{"formula": "electron-impact fragmentation of TeF₆ gas into the cation TeF₅⁺ and the atomic anion F⁻", "xc": "r2SCAN-D4//ωB97X-D3(BJ)", "remark": "not checked against measurements", "0 K thermochemical threshold energy [eV]": 11.65}
{"formula": "ZrO₂ in the antipolar orthorhombic phase, space group Pbca (No. 61)", "case": "polar-phase (001) in-plane lattice, ε_∥ = -2%, this phase in its lowest-energy epitaxial orientation", "xc": "r²SCAN", "remark": "not checked against measurements", "energy difference from the polar Pca2_1 film, E − E_film(Pca2_1) [meV per formula unit]": -37.9}
{"formula": "bare α-Al2O3(0001)", "case": "1.37 nm² cell", "xc": "r2SCAN+rVV10", "valence band maximum of the slab relative to vacuum [eV]": -6.65, "LUMO energy of the slab with respect to the vacuum level [eV]": -1.28}
{"formula": "α-quartz SiO₂", "case": "substitutional Mg impurity at the Si site complexed with a substitutional N impurity at the O site, charge -1, spin 1, about C1 symmetry, nucleus: N with 1 Si at 1.76 Å and 1 Mg at 2.12 Å, part of the defect and with the most spin", "xc": "r2SCAN on HSE06 geometries", "remark": "in a test radical the isotropic part was over 25% off the all-electron value", "¹⁴N isotropic hyperfine coupling constant [MHz]": 42.0, "axial part b of the ¹⁴N hyperfine interaction (A∥ = a_iso + 2b) [MHz]": -21.7}
{"formula": "Cu", "sg": "Fm-3m", "case": "cleavage through a sheet of interstitial H in the (111) plane, 6.03 H per nm² or 1 per 3 primitive cells of the plane, neutral cell, cut between atomic planes 2.06 Å apart", "xc": "PBEsol on rescaled r2SCAN geometries", "remark": "not checked against measurements", "change in work of separation per H solute atom vs. the undoped crystal, without surface relaxation [eV]": -0.57, "σ_max of the rigid traction–separation curve (estimated at the r²SCAN peak position) [GPa]": 21.2, "peak traction change Δσ_max/σ_max,0 relative to the pure crystal (estimated at the r²SCAN peak opening) [%]": -10.5}
{"formula": "SiCl₄ adsorbed at the a-Si₃N₄ surface with 4.3 nm⁻² NH₂ and 4.3 nm⁻² NH", "case": "0.86 intact molecules per nm²", "xc": "HSE06-D3//r2SCAN+rVV10", "remark": "not checked against measurements; one small patch, and a learned potential made the glass; the surface is metastable, as it has a lower form; a bond of the surface opens", "adsorption energy E_ads (negative = exothermic) [eV]": -1.20}
{"formula": "amorphous InGaZnO₄", "case": "O atom (bonded to 2 In and 1 Zn; 2.95 Å from the defect) at an O vacancy holding one H (charge -1; as H on metal; the missing O was bonded to 1 In, 2 Ga and 1 Zn; nearest metals Zn at 1.8 Å, Ga at 2.2 Å, Ga at 2.4 Å, In at 2.5 Å and Ga at 2.9 Å)", "xc": "r²SCAN", "remark": "not checked against measurements; a learned potential made the glass; it may ionize in a larger cell; metals trap two of the electrons, and in HSE06 such forms are almost never as stable as charge +1; includes a lasting rearrangement of the glass; without the cell's charged background, about 0.2 eV higher per unit of positive charge; with the core hole its sign may differ", "initial-state O 1s binding energy relative to the average for oxygen in the defect-free film [eV]": -0.39, "ΔE_B(O 1s, initial state) with respect to the same site in the defect-free cell [eV]": 0.25}
{"formula": "Cl_O in amorphous In-Ga-Zn-O (In:Ga:Zn = 2:1:1)", "case": "parent site O, CN = 3: Ga (1.84 Å), Zn (1.86 Å), In (2.14 Å)", "xc": "DD-PBE0", "remark": "a learned potential made the glass; not checked against measurements; one site in one model; includes a lasting rearrangement of the glass", "(+/-) charge transition level below the CBM [eV]": -0.42}
{"formula": "the reaction Sc(MeCp)3* → Sc(cyclo[C(CH2)CHCHCHCH])(MeCp)2* + H* on Al/Sc-terminated Al3Sc(111)", "xc": "RPBE//rev-vdW-DF2", "forward barrier E_a,fwd, referenced to the adsorbed reactant [eV]": 1.27, "transition-state energy relative to the gas-phase reactant [eV]": 1.13}
{"formula": "Ta5Ge3B", "sg": "P63/mcm", "case": "r2SCAN structure", "xc": "HSE06", "⟨v_F⟩ [×10⁵ m/s]": 5.23}
{"formula": "reconstructed clean β-Ga₂O₃(010) surface after replacement of 5.1 O atoms per nm² with 2 Cl each", "case": "reaction O(surface) + Cl2(g) → 2 Cl(surface) + 1/2 O2(g), cell area 1.37 nm²", "xc": "HSE06//r2SCAN+rVV10", "remark": "not checked against measurements; a rebuilt layer, which a real surface needn't reach", "mean reaction energy between zero coverage and this coverage [eV]": -0.99}
{"formula": "the gas-phase protolysis Rh(C2H4)2Cp + HI → Rh(C2H4)2I + CpH", "xc": "PW6B95-D3(BJ)//ωB97X-D3(BJ)", "remark": "the same calculation in ωB97M-V missed its lab check on activation energies; the saddle lies below the separated products", "ΔH‡ (298 K, singlet path, vs. separated reactants) [kJ mol⁻¹]": 61.2}
{"formula": "FeSi-type RuSi", "sg": "P213", "case": "interstitial C", "xc": "HSE06", "remark": "a lower state may be missing; a further charge may be stable; a charge may not be stable; this method missed its lab check", "maximum stable charge state, q_max [e]": 2, "lowest value of q among the stable charge states [e]": 0.00}
{"formula": "gaseous Ti(NMe2)2(OH)2", "case": "name: bis(dimethylamido)dihydroxotitanium", "xc": "ωB97M-V//ωB97X-D3(BJ)", "remark": "not checked against measurements", "vertical ionization potential [eV]": 7.96, "IE_ad [eV]": 7.02, "adiabatic electron affinity E_ea [eV]": 0.48, "negative-ion vertical detachment energy [eV]": 1.08}
{"formula": "V_O in a-In-Ga-Zn-O (In:Ga:Zn = 2:1:2)", "case": "sample #6, 161 atoms", "xc": "DD-PBE0 + transition-state theory with r2SCAN prefactors", "remark": "a learned potential made the glass; not checked against measurements; the highest saddle's energy is only estimated; corrected for the glass's own relaxation", "activation energy of the defect's diffusivity at charge +2, 100 to 400 °C [eV]": 1.63, "log10 of the Arrhenius prefactor of the diffusivity in cm²/s for charge +2 between 100 and 400 °C": -2.0}
{"formula": "the reaction SiCl2OC(CH3)(CHC(CH3)(O))* → SiClOC(CH3)(CHC(CH3)(O))* + Cl* on Si-terminated NiSi2(111)", "xc": "harmonic transition-state theory on r2SCAN+rVV10//rev-vdW-DF2", "remark": "the same calculation in rev-vdW-DF2 missed its lab check on barriers", "log10 k_fwd (s⁻¹) at 200 °C": 5.0, "log10 k_fwd (s⁻¹) at 300 °C": 6.3, "log10 k_fwd (s⁻¹) at 400 °C": 7.2, "log₁₀(k_−1/s⁻¹), reverse step, per site with θ = 1 for each reacting adsorbate, T = 300 °C": 5.4}
{"formula": "gas-phase dissociative ionization e⁻ + InH3(SMe2) → InH2(SMe2)⁺ + H + 2 e⁻", "xc": "ωB97M-V//ωB97X-D3(BJ)", "remark": "not checked against measurements", "0 K thermochemical threshold energy [eV]": 8.70}
{"formula": "slab model of the monoclinic HfO₂ (1̄11) surface (P21/c, free-standing, 6 cation layers)", "case": "bare, doped with 1 La for Hf and 1 F for O per 44 Å² cell, dopants in the second cation layer", "xc": "PBEsol on r2SCAN+rVV10 geometries", "remark": "the same calculation in r2SCAN+rVV10 missed its lab check", "ΔE_seg referenced to the film's central layers (negative if exothermic) [eV per La]": -0.110}
{"formula": "Ca/Ta co-doped rocksalt GaN with 16.7% Ca and 8.33% Ta on the cation sites", "case": "zero external stress, random alloy modelled by one Ga₃₆Ca₈Ta₄N₄₈ SQS", "xc": "r2SCAN+rVV10", "remark": "not checked against measurements", "lattice constant a [Å]": 4.435}
{"formula": "iridium cluster (n = 5) on a graphene support", "case": "lowest-lying isomer found, unreacted with the support", "xc": "rev-vdW-DF2", "remark": "the same calculation in r2SCAN+rVV10 missed its lab check", "per-atom dissociation energy of the supported cluster into isolated adatoms [eV]": 2.75, "E_detach (one atom to an isolated adatom) [eV]": 3.58, "excess energy per atom relative to the bulk metal [eV]": 3.44, "per-atom atomisation energy of the adsorbed cluster into gas-phase atoms, leaving the clean slab [eV]": 4.27, "binding energy relative to separate adsorbed clusters of 3 and 2 atoms (positive if bound) [eV]": 4.07}
{"formula": "F diffusion from a deeper to a shallower site at Al/Ni-terminated NiAl(110)", "case": "F areal density 1.4 nm⁻², from the energetically preferred site 2.15–4.3 Å below the surface to that in the top 2.15 Å", "xc": "r2SCAN+rVV10 on rescaled rev-vdW-DF2 geometries", "remark": "not checked against measurements", "effective barrier for the overall process, ZPE not included [eV]": 0.25}
{"formula": "TiCpCl adsorbed on Al-terminated Al3Ti(110)", "xc": "optB88-vdW//rev-vdW-DF2", "remark": "the same calculation in rev-vdW-DF2 missed its lab check", "formation energy taking Ti(s), CH₄(g), HCl(g) and H₂(g) as the reference states [eV]": 2.31}
{"formula": "Ti5Si3", "sg": "P63/mcm", "case": "Si on Ti's site, the 4d Ti site", "xc": "PBEsol + dilute-defect thermodynamics", "remark": "not checked against measurements", "low-T effective defect formation energy, E_f^eff, for the on-stoichiometry crystal [eV]": 3.31}
{"formula": "polar orthorhombic (Pca21) Hf0.5Zr0.5O2 with Ca on 3.12% of the cation sites and compensating vacancies on 1.56% of the O sites", "case": "(111) film at +3% biaxial strain, one quasi-random Zr16Hf15CaO63 cell, single domain, axis 1 the long one and 3 along the polarization as counted from fluorite", "xc": "LDA", "remark": "not checked against measurements", "piezoelectric charge constant d33,f of a clamped film, perpendicular to the film plane [pm/V]": 2.54}
{"formula": "gaseous CaI", "case": "name: calcium monoiodide", "xc": "ωB97M-V//ωB97X-D3(BJ)", "remark": "not checked against measurements; probably a little low, as the bonds to iodine come out too short", "EA_vert [eV]": 1.25, "negative-ion vertical detachment energy [eV]": 1.34}
{"formula": "oxygen-deficient ferroelectric o-phase HfO₂ (Pca2_1), uncompensated, O-site vacancy fraction 1.56%", "case": "crossing pathway (O through the cation planes, via Pbcm), uniform ferroelectric switching in a Hf₃₂O₆₃ supercell at zero stress", "xc": "r2SCAN+rVV10", "remark": "this method missed its lab check; real films switch at far lower fields", "intrinsic E_c from the steepest slope of the path (forward) [MV/cm]": 17.0, "intrinsic coercive field from the maximum slope of the switching path, backward [MV/cm]": 17.1}
{"formula": "the first intermediate in the aqueous cleavage of the Si-C bond of Si(OH)3-C≡CH (a cluster model of a low-k film, as made or after a plasma) by F⁻", "case": "3 further explicit waters, etchant at 1 mol/L, associative path; at this point: adduct", "xc": "B3LYP-D4/C-PCM", "silicon–carbon separation along the bond to the leaving group [Å]": 1.919, "interatomic distance between Si and F in the new bond [Å]": 1.764, "∠(new ligand–central atom–leaving group) [deg]": 180}
{"formula": "gas-phase ion-pair formation e⁻ + hfac → CF3C(O)CHCO⁻ + CF3⁺ + e⁻", "case": "parent molecule: the neutral radical of the hexafluoroacetylacetonato ligand", "xc": "PBE0-D3(BJ)//ωB97X-D3(BJ)", "remark": "not checked against measurements", "0 K thermochemical threshold energy [eV]": 8.70}
{"formula": "Si(111) with every top Si atom bearing a single H", "case": "etch step (*Si)GeHCl2 → *SiCl + GeHCl(g) (GeHCl leaving), cell area 1.15 nm²", "xc": "rev-vdW-DF2//r2SCAN+rVV10", "remark": "r2SCAN+rVV10 missed its lab check on barriers", "energy barrier [eV]": 1.13, "reverse activation energy from an intermediate [eV]": 0.55, "largest cumulative energy rise from any state to a later one on the reaction and desorption pathway [eV]": 1.17}
{"formula": "exchange reaction WF₆(g) + AlH(CH₃)₂(g) → WHF₅(g) + Al(CH₃)₂F(g)", "xc": "PBE0-D3(BJ)//ωB97X-D3(BJ)", "remark": "not checked against measurements", "enthalpy of the singlet transition state for step 1 of 2 relative to the separated reactants at 298 K [kJ mol⁻¹]": 0.9}
{"formula": "Mo", "sg": "No. 229", "case": "Ir on Mo's site at the 1/2⟨111⟩ edge dislocation, slip vector 1/2⟨111⟩ on (110), line sense along ⟨112⟩, one defect per 7.7 Å of dislocation length", "xc": "GGA-PBEsol", "Ir nearest-neighbour distance in bulk [Å]": 2.75, "Löwdin charge of Ir in the bulk [e]": 0.23}
{"formula": "OH* dissociation into H* + O* over Si-terminated PtSi(011) (axis order b < a < c)", "xc": "optB88-vdW//rev-vdW-DF2", "remark": "the same calculation in rev-vdW-DF2 missed its lab check", "forward barrier E_a,fwd, referenced to the adsorbed reactant [eV]": 1.56}